DFT results

hybrid DFT (HSE06) predicts that Fe on Si's site in 4H-SiC (P63mc) (on the 2b site with 4 C neighbours at a mean 1.89 Å) (remark: less sure for a partly filled d or f shell; a charge may not be stable; the host's gap may be too narrow; this method missed its lab check) has a (-/2-) defect level above the top of the valence band of 2.87 eV and a (-/2-) defect level below the bottom of the conduction band of 0.27 eV.
Experimentally, Si (Fd-3m) has a defect level below the conduction band of 0.35 eV (for Re, donor, probably interstitial). hybrid DFT (HSE06) predicts that interstitial Re (Re_i) in Si (in its lowest form at each charge) has a (+/0) defect level above the top of the valence band of 0.77 eV, a pressure coefficient of ε(+1/0) − E_V of -11 meV/GPa and a pressure dependence of the (+1/0) level depth below E_C, d(E_C − E_T)/dP of -7 meV/GPa.